Computed values

Si(111) with one H on each top Si atom, etch step (*Si)SiHF2 + HF(g) → *SiH + SiHF3(g) (HF breaking the last Si-Si back bond), 1.15 nm² cell
functional: r2SCAN+rVV10
remark: not checked against measurements
adsorption energy before reaction (negative if bound): -0.28 eV
reaction energy (from the separated reactants to the separated products): -1.44 eV
reaction energy (from the separated reactants to the adsorbed products, before desorption): -1.60 eV
desorption energy of the gaseous product: 0.16 eV

low-cristobalite SiO2(101) with 4.9 single silanol groups per square nanometre, reaction Mo(CO)6 → Mo(CO)5* + CO (neutral ligand's displacement), 1.63 nm² cell
functional: ωB97M-V//r2SCAN+rVV10
remark: not checked against measurements
adsorption energy before reaction (negative if bound): -0.57 eV
reaction energy (from the separated reactants to the separated products): 0.31 eV
reaction energy (from the separated reactants to the adsorbed products, before desorption): 0.11 eV
desorption energy of the gaseous product: 0.20 eV